According to r2SCAN+rVV10, the reaction O-H* + HfCp2Cl2 → O-Hf(C5H5)Cl2* + CpH (with further changes of bonds; HfCp2Cl2 = dichlorobis(cyclopentadienyl)hafnium) on non-crystalline TiO2 with 4.1 surface OH groups per square nanometer (cell footprint 1.46 nm²) (remark: not checked against measurements; one patch of a glass that a learned potential made; other bonds change too) has a reaction energy from the separated reactants to the separated products of -0.97 eV and a by-product desorption energy of 0.05 eV. At the B2GP-PLYP-D3(BJ)//ωB97X-D3(BJ) level, the gas-phase ion-pair formation e⁻ + Ti(NH2)3(NMe2) → Ti(NH2)2(NMe2)⁺ + NH2⁻ + e⁻ (remark: not checked against measurements) shows a minimum energy thermochemically required for the reaction at 0 K of 9.02 eV. According to r2SCAN+rVV10, single Mo atom on Se-deficient freestanding monolayer GaSe, one Se atom removed from the top surface (at the saddle point for penetration through the sheet) (remark: the top is a crossing of two electronic states) has a z − z_mid, with z_mid the mid-plane of the sheet of -3.65 Å, a Q_B(Mo) of 0.73 e, a nearest-neighbor Mo–Se distance of 2.51 Å, a nearest-neighbor Mo–Ga distance of 2.57 Å and an E_def(sheet) of 1.38 eV. According to r2SCAN on HSE06 geometries, Zn on Si's site in 4H-SiC (P63mc) (4H polytype, charge 0, spin 1, on the hexagonal site of Si, about Cs symmetry, nucleus: Si with 4 C at 1.85 to 1.89 Å, 1.85 Å from the atom with the most spin, mean of 2 alike) has an atomic spin population (Voronoi partitioning) of 0.004 electrons. At the CCSD(T)//ωB97X-D3(BJ) level, the electron-induced heterolytic cleavage C2F5CN → CF3CFCN⁺ + F⁻ in the gas phase (parent molecule: pentafluoropropionitrile) (remark: not checked against measurements) shows a minimum energy thermochemically required for the reaction at 0 K of 11.48 eV. According to DFT-HSE06, a defect pair of a substitutional N impurity at the P site and a H interstitial (N_P–H_i) in zinc-blende InP (No. 216) (lowest-energy structure taken separately for each charge) has a change in defect formation energy at -1.5% volumetric strain under hydrostatic deformation, charge state +1, Fermi level at the VBM of -31 meV, a change in defect formation energy at +1.5% volumetric strain under hydrostatic deformation, charge state +1, Fermi level at the VBM of 27 meV, an E_f(ε) − E_f(0) for charge state q = +1 with E_F at the VBM, biaxial strain ε = -2% in the (001) plane, most favorable orientation of 19 meV, an E_f(ε) − E_f(0) for charge state q = +1 with E_F at the VBM, biaxial strain ε = +2% in the (001) plane, most favorable orientation of 146 meV, a ΔE_form (-1% strain, uniaxial stress ∥ [110], q = +1, E_F at VBM, most stable orientation) of 13 meV and a ΔE_form (+1% strain, uniaxial stress ∥ [110], q = +1, E_F at VBM, most stable orientation) of 9 meV. According to PBEsol on rescaled r2SCAN geometries, a suspended 0.61 nm diameter [100]-oriented nanowire of NiSi2 (No. 225) (12-atom Ni4Si8 repeat unit) (remark: not checked against measurements; partly reconstructed from the ideal cut; run without spin, though it may be magnetic) has a per-atom excess energy E_exc vs. bulk (0 K) of 0.912 eV per atom and a surface excess energy based on nominal area at 0 K of 1.70 J/m². At the transition-state theory on ωB97M-V//r2SCAN+rVV10 level, the reaction Ru(C6H6)(chd) → Ru(C6H6)* + chd (with further changes of bonds; Ru(C6H6)(chd) = (benzene)(1,3-cyclohexadiene)ruthenium) on methylated a-SiO2 (SiOCH model) with 2.8 Si-CH3 and 1.4 OH per nm² (in-plane cell area 1.45 nm², pressure of the gas 10 Pa) (remark: r2SCAN+rVV10 missed its lab check on sticking probabilities; a lower path may exist; one patch of a glass that a learned potential made; other bonds change too; the adsorbed product is no minimum; the slab may have a lower form; with estimated vibrations) shows a log10(net TOF / s⁻¹) at 150 °C, without competing reactions of -19.6, a log10(net TOF / s⁻¹) at 250 °C, without competing reactions of -16.4, a log10(net TOF / s⁻¹) at 350 °C, without competing reactions of -14.1 and a log10(net TOF / s⁻¹) at 450 °C, without competing reactions of -12.5. According to HSE06 on r2SCAN geometries, an In atom (bonded to 5 O; 2.78 Å from the defect) at an O vacancy holding two H (charge 0; as two H on metals; the missing O was bonded to 3 In and 1 Zn; nearest metals In at 2.1 Å, Zn at 2.1 Å, In at 2.2 Å, In at 2.6 Å and Zn at 2.9 Å) in amorphous InZnO_x (In/Zn = 1/3) (remark: such values missed their lab check, which had only other elements; a learned potential made the glass) has a ¹¹⁵In NQCC (C_Q) of 215 MHz. According to r2SCAN on HSE06 geometries, Cu on Hf's site in HfZrO4 (Pc) (polar orthorhombic phase, Hf and Zr in alternate (001) planes, charge -1, spin 1, about C1 symmetry, nucleus: Zr with 7 O at 2.04 to 2.28 Å, 3.5 Å from the atom with the most spin) (remark: not checked against measurements) has an e²qQ/h (⁹¹Zr) of -20.7 MHz. At the BEEF-vdW on rescaled rev-vdW-DF2 geometries level, Sn placed in a single Ti vacancy 4.2 Å below the γ-TiAl(110) surface with Al termination (reference cell for Miller indices: 4 atoms) (remark: the same calculation in rev-vdW-DF2 missed its lab check on pure metals) shows an energy change on replacing one titanium atom with tin (source: solid α-tin, sink: solid titanium) of 1.02 eV. According to optB88-vdW//rev-vdW-DF2, the reaction Ru(EtCp)2* → Ru(EtCp)* + (EtCp)* on Ru(0001) precovered with 5.0 O per nm² (1.59 nm² of surface per periodic cell) (remark: the same calculation in rev-vdW-DF2 missed its lab check on clean surfaces' barriers; a lower path, on which other bonds change too, may exist; the path may rise further; only an estimate, as no saddle converged) has an activation energy (E_a) relative to the adsorbed reactant state of 1.74 eV. At the ωB97M-V/SMD//B3LYP-D4 with no outer waters level, [HfCl2(OH)4]²⁻ in aqueous solution (singlet state, octahedral geometry) shows an ε_HOMO of -9.461 eV, a LUMO energy (may be a diffuse state) of 0.772 eV, an implicit-solvent free energy of solvation of -800.7 kJ/mol and a dipole moment about the center of mass of 2.18 D. According to harmonic transition-state theory on r2SCAN+rVV10//rev-vdW-DF2, the reaction Ti(NH3)* → Ti* + NH3* on N/Ti-terminated TiN(100) (remark: the same calculation in rev-vdW-DF2 missed its lab check on barriers) has a 200 °C forward rate constant, log10(k/s⁻¹) of 8.3, a 300 °C forward rate constant, log10(k/s⁻¹) of 9.0, a 400 °C forward rate constant, log10(k/s⁻¹) of 9.5 and a log10 of the site-normalized backward rate constant in s⁻¹ at unit coverages, 300 °C of 11.9. According to PBEsol on rescaled r2SCAN geometries, a freestanding (100) thin film (t = 0.72 nm) of NiAl (No. 221) (5 atomic layers, Al-terminated on both sides, ordered Cl adlayer of 6.1 atoms/nm² on the top surface, T = 300 K, transport along [011]) (remark: not checked against measurements) has a ballistic electrical conductance per unit transverse length of 7.92 G₀/nm, an area-specific ballistic conductance G_bal/A of 0.858 ×10¹⁵ S/m², a ballistic conductance per unit area relative to bulk of 0.832 and a σ/σ_bulk (same constant τ) of 0.870. At the HSE06 on r2SCAN+rVV10 geometries level, 2H-MoSe2 (P63/mmc) with As on 6.25% of the Se sites (2.0×10²¹ cm⁻³) (bulk layered crystal, periodic array of neutral dopants, at the undoped r2SCAN+rVV10 lattice, no spin-orbit coupling) (remark: this method missed its lab check; the sampled k-points may miss some valleys) shows an optical effective mass of the undoped host with the same number of holes in a jellium background of 0.940 m0 and an unscreened plasma energy of the pristine host with as many holes and a uniform compensating background charge of 1.72 eV. At the DFT (LDA) level, polar orthorhombic (Pca21) ZrO2 with uncompensated vacancies on 1.56% of the O sites ((111) film at +2% biaxial strain, Zr32O63 cell, single domain, axis 1 the long one and 3 along the polarization as counted from fluorite) (remark: not checked against measurements) shows a piezoelectric tensor component e33 of -1.80 C m⁻², a piezoelectric tensor component e31 of -1.61 C m⁻², a piezoelectric tensor component e32 of -1.80 C m⁻², a piezoelectric tensor component e15 of -0.26 C m⁻² and a piezoelectric tensor component e24 of 0.81 C m⁻². At the rev-vdW-DF2 level, Mg-doped Ir(100) (one substitutional dopant, site 3.8 Å below the surface) (remark: the real surface reconstructs, unlike this one) shows a Mg z-coordinate relative to the top atoms of the clean slab (positive towards vacuum) of -3.77 Å, a Mg displacement from the ideal lattice site of 0.01 Å, a r(Mg–nearest Ir) of 2.74 Å, a Bader effective charge of Mg of 1.55 e and a maximum host-atom displacement of 0.03 Å. At the ωB97M-V//ωB97X-D3(BJ) level, the gas-phase dissociation GeCl3(OPh)⁻ → GeCl2(OPh)⁻ + Cl (remark: not checked against measurements) shows a dissociation energy (T = 0 K) of 1.83 eV. At the transition-state theory on optB88-vdW//r2SCAN+rVV10 level, the reaction OH* + BuNH2 → C4H10N* + H2O (BuNH2 = butylamine) on non-crystalline Al2O3 with 7.2 surface OH groups per square nanometer (in-plane cell area 1.11 nm², pressure of the gas 10 Pa) (remark: not checked against measurements; one patch of a glass that a learned potential made; the slab has a lower form) shows an activation energy from the local Arrhenius slope for gaseous product desorption at 250 °C of 0.67 eV and a log10 k_des (k_des in s⁻¹) for the gaseous product at 250 °C of 10.1. At the ωB97M-V/C-PCM//B3LYP-D4 level, the aqueous cleavage of the Si-O bond of Si(OSiH3)F2-OSiH3 (a cluster model of SiO2) by H2O2 (keeping its O-O bond) (3 further explicit waters, etchant at 1 mol/L, associative path) (remark: this method missed its lab check) shows an overall free-energy barrier ΔG‡ (25 °C, largest climb from the reactants or any earlier minimum) of 75.5 kJ/mol and a log10 k (Eyring, per bond, k in s⁻¹, 25 °C, 1 M etchant) of -0.4. At the rev-vdW-DF2 level, the Al-terminated RuAl(100) slab with I substituted at one Al site 5.8 Å below the surface (remark: this method missed its lab check on pure metals) shows an I_Al defect formation energy with chemical potentials fixed by gas-phase HI minus ½ H2 for I and the elemental solid for Al of 3.05 eV. At the DFT (LDA) level, wurtzite Zn0.67Mg0.33O with Li on 4.17% of the cation sites and compensating vacancies on 2.08% of the O sites (stress-free, one quasi-random Zn30Mg16Li2O47 cell) (remark: not checked against measurements) shows a static k value perpendicular to the c-axis at fixed strain of 7.37 and an ε_∥(0) for E ∥ c at fixed strain of 8.54. At the HSE06 ΔSCF level, a Ga atom (bonded to 4 As at 2.45 to 2.46 Å; 7.8 Å into the GaAs from the interface) in a stack of fully strained Al0.25Ga0.75As on (001) GaAs (remark: atoms' shifts narrowly missed their lab check; one small model of the interface; the alloy is an ordered stand-in) shows a core-level shift (CLS) of Ga 2p from its mean binding energy at interior sites of the GaAs of 0.00 eV.